Simulation summary

the reaction Ru(CH2CHCHCH2)(PhEt)* → Ru(cyclo[C(CHCH3)CHCHCHCHCH])(CH2CHCHCH2)* + H* on Ru(0001) precovered with 3.8 NH per nm², 1.59 nm² cell, PhEt: ethylbenzene by RPBE//rev-vdW-DF2 -> saddle-point energy with respect to the gaseous reactant 1.25 eV, transition-state destabilization relative to the clean surface, both energies referenced to the gas (positive = less stable) 1.09 eV
Y- and Ta-codoped o-HfO2 (Pca2₁), Y at 3.12% and Ta at 3.12% of the cation sublattice, zero stress, one Hf30YTaO64 SQS supercell, coherent switching, oxygen moving across the cation planes, Pbcm pathway by r2SCAN (remark: the same calculation in r2SCAN+rVV10 missed its lab check; real films switch at far lower fields) -> forward intrinsic coercive field (maximum-slope estimate from the switching path) 19.3 MV/cm, intrinsic coercive field from the maximum slope of the switching path, backward 19.7 MV/cm
adsorbed C2H4 on Si-terminated IrSi(011), with lattice axes ordered b < a < c, in-plane cell area 1.57 nm² by rev-vdW-DF2 (remark: not checked against measurements) -> average binding energy per adsorbate at 0.6 per nm², with negative meaning bound -1.16 eV, average binding energy per adsorbate at 4.4 per nm², with negative meaning bound -1.29 eV, average binding energy per adsorbate at 5.1 per nm², with negative meaning bound -1.31 eV
clean Si0.5Ge0.5(100)-p(2×2) with buckled dimers, reaction Ge2H6 → GeH2* + H* + GeH3* (in which further bonds part too), 10 Pa gas pressure, 1.22 nm² cell by transition-state theory on rev-vdW-DF2//r²SCAN+rVV10 (remark: this method missed its lab check on sticking probabilities; a lower path may exist; one random arrangement of the alloy; other bonds change too; with estimated vibrations) -> log10 of the net rate per site in s⁻¹ at 150 °C, ignoring competing reactions -1.8, log10 of the net rate per site in s⁻¹ at 250 °C, ignoring competing reactions -1.5, log10 of the net rate per site in s⁻¹ at 350 °C, ignoring competing reactions -1.4, log10 of the net rate per site in s⁻¹ at 450 °C, ignoring competing reactions -1.2
amorphous phase of In-Ga-Zn-O with 1:3:2 cation stoichiometry, O atom (bonded to 1 In, 2 Ga and 1 Zn; 3.13 Å from the defect) at interstitial H (charge -1; as H on metal; nearest metals Zn at 1.7 Å, Zn at 2.1 Å, Ga at 2.5 Å, In at 3.2 Å and Zn at 3.4 Å) by HSE06 on r²SCAN geometries (remark: such values missed their lab check; a learned potential made the glass; usually not the lowest form at this charge) -> nuclear quadrupole coupling constant C_Q of ¹⁷O -2.96 MHz
thermal ALD of CoSi2 on Si-terminated CoSi2(111) from CoCp(CO)2, then SiH4, doses: 10 Pa for 2 s then 100 Pa for 10 s, with 5 s purges by a mean-field microkinetic model on optB88-vdW//rev-vdW-DF2 (worse than guessing on published processes) (remark: this model missed its lab check; growth from the precursor alone may be false; the model has no sink for the precursor's carbon, so any that stays limits growth; no growth of CoSi2, with solid SiC favoured; that may be false, as this functional puts deposition too far uphill) -> net Co gain per ALD cycle at a substrate temperature of 100 °C 0.00 atoms/nm², net Si gain per ALD cycle at a substrate temperature of 100 °C 0.00 atoms/nm², net Co gain per ALD cycle at a substrate temperature of 300 °C 0.00 atoms/nm², net Si gain per ALD cycle at a substrate temperature of 300 °C 0.00 atoms/nm²
Sc-doped Σ11 (113)[1-10] symmetric tilt grain boundary in fcc Cu, area per solute atom of 0.85 nm² by r2SCAN (remark: not checked against measurements) -> free-surface segregation energy, ΔE_seg^FS, relative to substitutional solute in bulk Cu, for the lowest-energy site on either fracture surface (negative = segregation favored) -0.59 eV
C2H4* → CH2CH* + H* on W(110) by RPBE//rev-vdW-DF2 -> barrier height from the adsorbed reactant to the transition state 0.34 eV, saddle-point energy with respect to the gaseous reactant -0.71 eV
gas-phase ion-pair formation e⁻ + TaCl4(OSiMe3) → TaCl4⁻ + OSiMe3⁺ (rearranged) + e⁻ by ωB97M-V//ωB97X-D3(BJ) (remark: not checked against measurements; a ground state's spin is unsure) -> thermochemical onset at 0 K 8.87 eV
amorphous phase of In-Ga-Zn-O with 4:2:3 cation stoichiometry, Ga atom (neighbours O at 1.84, 1.85, 1.90 and 1.90 Å; nearest metal In at 3.07 Å), non-defective cell, melt-quench realization 3 by r2SCAN (remark: not checked against measurements; a learned potential made the glass) -> initial-state chemical shift of the Ga 1s binding energy from its mean in the defect-free film -0.03 eV
gas-phase dissociative ionization e⁻ + BMe(OMe)2 → B(OMe)2⁺ + CH3 + 2 e⁻ by ωB97M-V//ωB97X-D3(BJ) (remark: not checked against measurements) -> thermochemical onset at 0 K 10.47 eV
NH2/NH-terminated amorphous Si3N4 (4.3 NH2/nm², 4.3 NH/nm²), reaction Mo(MeCp)(CO)2(NO) → Mo(MeCp)(CO)(NO)* + CO (Mo(MeCp)(CO)2(NO) = dicarbonyl(methylcyclopentadienyl)(nitrosyl)molybdenum), A = 1.16 nm² per cell by optB88-vdW//r²SCAN+rVV10 (remark: r2SCAN+rVV10 missed its lab check on barriers; its edge-sharing tetrahedra may be unusually reactive; one patch of a glass that a learned potential made; the slab has a lower form) -> reaction barrier from the adsorbed state 1.26 eV, saddle-point energy relative to the isolated reactants 0.27 eV